DFT results

At the ωB97M-V//ωB97X-D3(BJ) level, gaseous ZnFBr (name: bromofluorozinc) shows a bromine 4p content of the orbital vacated by vertical electron removal of 97 % and an RMS radius of the vertically ionized orbital of 1.4 Å.

At the scalar-relativistic r2SCAN level, an isolated pair of neutral Mn and Sn atoms (lowest electronic state found, classical scattering by the repulsive part of the potential, by centre-of-mass energy) (remark: not checked against measurements) shows a momentum transfer cross-section σ$_{mt}$ at a collision energy of 100 eV of 4.51 Å², a momentum transfer cross-section σ$_{mt}$ at a collision energy of 300 eV of 2.76 Å², a momentum transfer cross-section σ$_{mt}$ at a collision energy of 1000 eV of 1.45 Å² and a momentum transfer cross-section σ$_{mt}$ at a collision energy of 3000 eV of 0.769 Å².

At the HSE06 on r2SCAN+rVV10 geometries level, HfO$_2$ (polar orthorhombic, No. 29) doped with V on 6.25% of cation sites and N on 3.12% of anion sites (stress-free, one quasi-random Hf30V2O62N2 cell, lowest unconstrained path found for polarization reversal in 32 formula units) (remark: the saddle is unconfirmed) shows a calculated band gap E$_g$ (at the transition state) of 4.0 eV.

At the DFT-LDA level, ZB GaN containing 50% scandium (cation basis) (stress-free, one quasi-random Ga24Sc24N48 cell) shows a cell parameter a of 4.630 Å.

At the transition-state theory on HSE06-D3(BJ)//r2SCAN+rVV10 level, the reaction AsH3(g) + H* → AsH2* + H2(g) (exchange with a surface group; the two bonds swap partners) at a surface Ge atom next to Ge on Si(001)-(2×1)-H surface (2.36 nm² cell) (remark: not checked against measurements) shows a log10 r (r in s⁻¹ per free site), from the gas phase at 1 Torr and 400 °C of -9.6, a log10 r (r in s⁻¹ per free site), from the gas phase at 1 Torr and 600 °C of -6.6, a log10 r (r in s⁻¹ per free site), from the gas phase at 1 Torr and 800 °C of -4.7, a log10 r (r in s⁻¹ per free site), from the gas phase at 1 Torr and 1000 °C of -3.3, a log10 k$_{ads}$→TS (k in s⁻¹) at 400 °C of -2.1 and a log10 k$_{ads}$→TS (k in s⁻¹) at 600 °C of 1.2.

At the HISS level, V_O–F complex near the a-SiO$_2$/a-InGaZnO$_4$ interface (0.7 Å into the amorphous InGaZnO4 from interface 2) (remark: one site in one model; shallow levels aren't counted) shows a stable charge q between the valence and conduction band edges of a-InGaZnO$_4$ of 1 e.

At the r2SCAN+rVV10 level, the reaction N-H* + SiMe3(NEt2) → N-SiMe3* + HNEt2 (first ligand exchange) on β-Si$_3$N$_4$ (0001) surface with NH$_2$ and NH densities of 6.0 and 6.0 nm⁻², respectively (1.50 nm² cell) shows a q$_B$(reacting H, TS) of 0.48 e and a q$_B$(reacting Si, TS) of 2.95 e.

At the binary-encounter-Bethe (BEB) theory on Hartree-Fock orbitals with an ωB97M-V threshold level, gaseous AlMe(PH3) (name: methyl(phosphine)aluminium) (remark: not checked against measurements) shows a total electron-impact ionization cross section at 8 eV of 0.448 Å², a total electron-impact ionization cross section at 10 eV of 1.44 Å², a total electron-impact ionization cross section at 12 eV of 2.42 Å², a total electron-impact ionization cross section at 15 eV of 3.96 Å², a total electron-impact ionization cross section at 20 eV of 6.94 Å² and a total electron-impact ionization cross section at 30 eV of 10.3 Å².

At the detailed balance with unit sticking on optB88-vdW//rev-vdW-DF2 level, adsorbed Ni(PF$_3$)$_4$ on Ni/Si-terminated NiSi(111) (remark: the same calculation in rev-vdW-DF2 missed its lab check on binding energies) shows a log₁₀ of the desorption rate coefficient in s⁻¹ at 200 °C of 10.4, a log₁₀ of the desorption rate coefficient in s⁻¹ at 300 °C of 11.6 and a log₁₀ of the desorption rate coefficient in s⁻¹ at 400 °C of 12.4.

According to harmonic transition-state theory on optB88-vdW//rev-vdW-DF2, SiI$_2$(ads) → SiI(ads) + I(ads) on Si-terminated RhSi(011) (MnP type, axes b < a < c) (remark: the same calculation in rev-vdW-DF2 missed its lab check on barriers) has a log10(k$_f$/s⁻¹) at 200 °C of 9.0, a log10(k$_f$/s⁻¹) at 300 °C of 9.6, a log10(k$_f$/s⁻¹) at 400 °C of 10.0, a log10 k$_b$ (s⁻¹ per site, unit coverages) at 300 °C of 10.0 and a log10 of the reactive sticking coefficient at 300 °C of 0.0.

According to ωB97X-D3(BJ), the transition state of the gas-phase reaction CH3C(O)OH + Si(CH3)(OSiH3)3 → CH4 + Si(OSiH3)3(OC(O)(CH3)) (singlet path; second reactant: a molecular model of a methyl; surface modeled: a low-k organosilicate) has an interatomic distance R(H-O) of the cleaving bond of 1.31 Å, a H-O Mayer bond order (breaking bond) of 0.39, an interatomic distance R(Si-C) of the cleaving bond of 2.09 Å, a Si-C Mayer bond order (breaking bond) of 0.68, a H···C separation in the nascent bond of 1.34 Å and a Mayer's bond order for the nascent hydrogen-carbon bond of 0.47.

At the HSE06 hybrid DFT level, Cl on O's site in a stack of amorphous Al2O3 between Mo(110) electrodes with 6.2 more O per nm² (1.5 Å from the electrode's outer plane at interface 1, at a site bonded to 1 Al + 3 Mo, 8.9×10¹³ per cm²) (remark: one site in one model) shows a defect-induced gain in Bader electrons of the electrode of 0.50 and a charge state of the Cl atom by Bader charge partitioning of -0.71 e.

According to transition-state theory on rev-vdW-DF2//r2SCAN+rVV10, the reaction O-H* + GaMe3 → O-GaMe2* + CH4 (first ligand exchange) on hydroxyl-covered β-Ga$_2$O$_3$(010) surface bearing 5.8 terminal and 5.8 bridging OH groups nm⁻² (1.37 nm² cell) (remark: r2SCAN+rVV10 missed its lab check on barriers) has a log10 k$_{ads}$→TS (k in s⁻¹) at 300 °C of 7.4 and a log10 k$_{ads}$→TS (k in s⁻¹) at 400 °C of 8.2.

At the PBE0-D3(BJ)//ωB97X-D3(BJ) level, the dissociative attachment of a free electron to SeH(SH) (gas phase, products Se(SH)⁻ and H) (remark: not checked against measurements) shows a thermochemical reaction threshold ΔE(0 K) of 0.88 eV.

At the PBEsol with a finer k-mesh on r2SCAN+rVV10 geometries level, a metal-ferroelectric-metal stack of (001)-oriented P4mm KNbO$_3$ and Al(001) electrodes at zero bias (17 cation planes thick, ending in KO, fcc Al strained to fit the film, abrupt single-domain model) (remark: the same calculation in r2SCAN+rVV10 missed its lab check; an electrode reconstructed; sensitive to the k-mesh; carriers spilled into the film in r2SCAN+rVV10, so barriers and fields reflect a pinned band edge, not the interface; includes any change in the interface's bonding) shows a switching-induced shift of the electron injection barrier (P away from minus toward the electrode) of 0.32 eV.

According to HSE06 hybrid DFT, the Ir$_{W}$ defect in 2H-tungsten diselenide [P6$_3$/mmc, No. 194] (remark: spin-orbit coupling matters here, and is left out; less sure for a partly filled d or f shell) has a (+1/0) charge transition level above the VBM of 0.63 eV, a donor ionization energy (+1/0) of 0.88 eV, an acceptor ionization energy (0/-1) of 0.92 eV and a (0/-1) charge transition level below the CBM of 0.60 eV.

According to HSE06 on r2SCAN+rVV10 geometries, monoclinic (P21/c) Hf0.5Zr0.5O2 with Lu on 3.12% of the cation sites and Ta on 3.12% of the cation sites (stress-free, one quasi-random Hf15Zr15LuTaO64 cell) (remark: not checked against measurements) has a calculated band gap E$_g$ (counting any defect levels) of 5.2 eV.

At the r2SCAN meta-GGA level, C on Si's site next to interstitial C in 4H-SiC [P63mc] (4H polytype, charge -1, Cs symmetry) shows a shortest C–C bond length at the defect of 1.430 Å and a net integrated spin magnetization of 1 μB.

According to harmonic transition-state theory on r2SCAN+rVV10//rev-vdW-DF2, the reaction CH3C* → CH3* + C* on Ir(211) (remark: the same calculation in rev-vdW-DF2 missed its lab check on barriers) has a log10(k$_f$/s⁻¹) at 200 °C of -2.0, a log10(k$_f$/s⁻¹) at 300 °C of 0.7, a log10(k$_f$/s⁻¹) at 400 °C of 2.6 and a log10 k$_b$ (s⁻¹ per site, unit coverages) at 300 °C of 0.9.

According to PBEsol on rescaled r2SCAN geometries, an isolated 1.11 nm thick (0001) slab of MoP (molybdenum phosphide) [P-6m2, No. 187] (7 atomic layers, both faces Mo-terminated, with 5.5 H atoms/nm² adsorbed in an ordered layer on the top face, 300 K, current along [1-100]) (remark: not checked against measurements) has a ballistic conductance per unit width of 9.15 G₀/nm, a Sharvin conductance per unit area of 0.641 ×10¹⁵ S/m², a ballistic G/A as a fraction of the bulk value of 1.03, a σ/σ$_{bulk}$ (same constant τ) of 0.478 and a ballistic conductance normalised by that of the bare film for the same transport direction of 0.921.

At the optB88-vdW//PBE0-D3(BJ) level, the gas-phase reaction Al(hfac)I2 → AlI2 + hfac (hfac: hexafluoroacetylacetonate) (remark: not checked against measurements) shows an enthalpy of reaction at 298 K of 523.1 kJ/mol.

At the RPBE on rescaled PBEsol geometries level, an isolated 0.73 nm thick (111) slab of CoAl (cobalt aluminide) [Pm-3m, No. 221] (9 atomic layers, both faces Al-terminated, 300 K, current along [10-1]) (remark: not checked against measurements) shows a ballistic conductance per unit width of 6.13 G₀/nm, a Sharvin conductance per unit area of 0.637 ×10¹⁵ S/m², a ballistic G/A as a fraction of the bulk value of 1.52 and a σ/σ$_{bulk}$ (same constant τ) of 1.31.

According to r2SCAN-D4/SMD//B3LYP-D4 with no outer waters, the aqueous conversion of [Ru(P2O7)(H2O)4]⁻ (octahedral, doublet, ligand bound by 2 phosphoryl O) to [Ru(H2P2O7)(OH)2(H2O)2]⁻ (octahedral, doublet, ligand bound by 2 phosphoryl O, protonated at phosphoryl O ×2) (balanced by liquid water; ligand, in any protonation state: pyrophosphate) (remark: not checked against measurements) has a ΔG° at 25 °C of -3.8 kJ/mol.

At the HSE06 hybrid DFT level, the Mo$_{i}$ defect in wurtzite beryllium oxide (with the pure elements as reservoirs) (remark: a lower state may be missing; an unsure finite-size correction; the guest may have taken a host atom's site; a hybrid suits this metal reservoir poorly; not checked against measurements) shows a defect formation energy of the +5 charge state for E$_F$ at the valence band edge of -2.49 eV.